Simulation summary

YNbN2 in P63/mmc
functional: r²SCAN
enthalpy of formation: -1.65 eV per atom

Np2SnO2 in I4/mmm
functional: PBE
net magnetization: 1.42 Bohr magnetons per atom